First-principles data

cleavage reaction N$_{2}$H$_{4}$(a) → 2 NH$_{2}$(a) on the PF$_{3}$-covered Mo(110) facet (3.6 PF$_{3}$ per square nanometre), simulation cell of 1.12 nm² in the surface plane
functional: r2SCAN+rVV10//rev-vdW-DF2
remark: the same calculation in rev-vdW-DF2 missed its lab check on clean surfaces' barriers; any barrier to entering the layer is left out
energy of the activated complex relative to the reactant in the gas phase: -1.93 eV

decomposition of CoH(PF$_{3}$)$_{4}$* to Co(PF$_{3}$)$_{4}$* + H* over silicon-terminated CoSi$_{2}$(111) with preadsorbed cobalt (6.1 atoms/nm²), simulation cell of 1.49 nm² in the surface plane
functional: optB88-vdW//rev-vdW-DF2
remark: the same calculation in rev-vdW-DF2 missed its lab check on clean surfaces' barriers; the barrier may be far too high, as the path may not begin at the reactant's lowest pose; the program warned about an electronic state; only an estimate, as no saddle converged
energy of the activated complex relative to the reactant in the gas phase: -0.79 eV

CH$_{3}$OH* → CH$_{2}$OH* + H* on Ru(0001) precovered with 2.0 CH$_{2}$CHCHCH$_{2}$/nm², simulation cell of 1.02 nm² in the surface plane
functional: RPBE//rev-vdW-DF2
remark: any barrier to entering the layer is left out
energy of the activated complex relative to the reactant in the gas phase: 1.06 eV

CH$_{3}$CH$_{2}$OH* dissociation to CH$_{3}$CHOH* and H* on the Ir(111) surface with 1.9 preadsorbed EtCp ligands per nm², simulation cell of 1.61 nm² in the surface plane
functional: rev-vdW-DF2
remark: this method missed its lab check on clean surfaces' barriers; any barrier to entering the layer is left out
energy of the activated complex relative to the reactant in the gas phase: 0.00 eV

the reaction SiI3CH3* → CH3* + SiI3* on Si/Ti-terminated C54-TiSi2(131) (axes a < b < c)
functional: RPBE//rev-vdW-DF2
remark: it probably has a faster way to split; only an estimate, as no saddle converged
energy of the activated complex relative to the reactant in the gas phase: -0.26 eV

reaction Al(CH3)3* → Al(CH3)2* + CH3* on Rh(211) precovered with 1.7 hfac per nm², 1.78 nm² cell, hfac: hexafluoroacetylacetonate
functional: r2SCAN+rVV10//rev-vdW-DF2
remark: the same calculation in rev-vdW-DF2 missed its lab check on clean surfaces' barriers; the layer has a lower arrangement that the search missed; the layer rearranges into a higher form than its reference, and a lower one may exist; the search may have missed a lower arrangement of the layer; the slab's lower magnetic state isn't used
energy of the activated complex relative to the reactant in the gas phase: -2.39 eV

reaction Al(C2H5)3* → Al(C2H5)2* + C2H5* on Al/Sc-terminated Al3Sc(111) precovered with 2.5 (MeCp) per nm², simulation cell of 2.03 nm² in the surface plane
functional: rev-vdW-DF2
remark: this method missed its lab check on clean surfaces' barriers; the layer rearranges into a higher form than its reference, and a lower one may exist; may include a further rebuilding of the surface; any barrier to entering the layer is left out
energy of the activated complex relative to the reactant in the gas phase: 0.21 eV

reaction AlH3(N(CH3)3)* → AlH3* + N(CH3)3* on Al-terminated RuAl(100) precovered with 1.9 PF3 per nm², simulation cell of 1.07 nm² in the surface plane
functional: rev-vdW-DF2
remark: this method missed its lab check on clean surfaces' barriers; only an estimate, as no saddle converged; a reactant or product has no intact minimum
energy of the activated complex relative to the reactant in the gas phase: -1.23 eV
transition-state destabilisation relative to the clean surface, both energies referenced to the gas (positive = less stable): 0.12 eV